1. the reaction Al(N(CH3)2)3* + TaI5* → Al(N(CH3)2)3I* + TaI4* on Al-terminated Al3Ta(110): rev-vdW-DF2 (remark: this method puts whole depositions too far uphill) reaction energy E_rxn, non-interacting separate adsorbates -0.77 eV
2. sinoite (disilicon dinitride oxide), N on the O site next to an O vacancy, charge +1, Cs symmetry, local vibrational mode: the highest of 2, an asymmetric Si-N-Si stretch: PBEsol at r²SCAN's lattice (remark: its lab check passed, but had no case like this; the structure may be metastable in r2SCAN) harmonic wavenumber 1312 cm^-1
3. alpha-cristobalite SiO2(101) with 4.9 surface NH2 sites/nm², HfCl4 adsorbed, 1.63 nm² cell: transition-state theory on r²SCAN+rVV10 (remark: not checked against measurements; the slab has a lower form; the surface is metastable, as it has a lower form) Arrhenius E_a for molecular desorption at 250 °C 1.61 eV, log10 A (s⁻¹), molecular desorption, 250 °C 17.6, log10 of the rate coefficient for molecular desorption in s⁻¹ at 150 °C -1.6, log10 of the rate coefficient for molecular desorption in s⁻¹ at 250 °C 2.1, log10 of the rate coefficient for molecular desorption in s⁻¹ at 350 °C 4.6, log10 of the rate coefficient for molecular desorption in s⁻¹ at 450 °C 6.3
4. the aqueous cleavage of the Ga-O bond of Ga(OH)F(H2O)-OGa(OH)2(H2O) (a cluster model of Ga2O3) by OH⁻, 3 further explicit waters, etchant at 1 mol/L, hydrolysis: LC-ωPBE-D3(BJ)/SMD//B3LYP-D4 (remark: this method missed its lab check; includes the metal's uptake of water; the metal may hold too few waters; forms with a further bridge, which can be much lower, were left out) complexation free energy at 25 °C (reactant complex minus separated reactants) -51.7 kJ/mol, ΔG‡ (Ga–O cleavage, 25 °C, vs. separated reactants) -26.2 kJ/mol, relative free energy of the product complex (PC) at 25 °C, with the sum of the isolated reactants set to zero -37.6 kJ/mol
5. α-aluminium oxide (No. 167), Se on the O site, net spin 0 μB at charge +4 and 1 μB at charge +3: DD-r²SCAN (remark: it has rearranged away from the named sites; one charge is never the lowest (negative U); an unsure charge correction) generalized coordinate change ΔQ, charge states +4/+3 3.13 amu^½ Å, max. atomic displacement, +4/+3 0.30 angstrom
6. the gas-phase dissociative electron attachment e⁻ + IrO2F → IrOF + O⁻: CCSD(T)//ωB97X-D3(BJ) (remark: not checked against measurements; some of this molecule's thresholds have a large triples correction) thermodynamic threshold energy at 0 K 2.89 eV
7. (2×1)-reconstructed Si0.5Ge0.5(100) surface with each dimer atom terminated by one hydrogen atom, etch step (*Si)2(*SiH)Ge(OH) + H2O(g) → (*Si)(*SiH)Ge(OH)2 + *SiH (H2O breaking the Ge-Si back bond), at the Ge that starts bonded to O at 1.81, Si at 2.40, Si at 2.42 and Si at 2.46 Å, whose 2.42 Å bond breaks, 1.22 nm² cell: HSE06-D3(BJ)//r²SCAN+rVV10 with a ωB97M-V cluster correction (remark: r2SCAN+rVV10 missed its lab check on barriers; one random arrangement of the alloy) barrier height ΔE‡ above the adsorbed pre-reaction complex 1.93 eV, transition state energy E_TS referenced to the free reactants 1.44 eV, E_a,rev 1.15 eV
8. isolated Mo⁰–Au⁰ atom pair, lowest electronic state found, the interaction energy over the bare nuclei's repulsion: scalar-relativistic r²SCAN (remark: not checked against measurements) Coulomb screening function at an internuclear distance of 1.4 Å 0.00123, Coulomb screening function at an internuclear distance of 1.5 Å 0.000849, Coulomb screening function at an internuclear distance of 1.6 Å 0.000563, Coulomb screening function at an internuclear distance of 1.8 Å 0.000208, Coulomb screening function at an internuclear distance of 2 Å 2.42e-05, Coulomb screening function at an internuclear distance of 2.2 Å -6.76e-05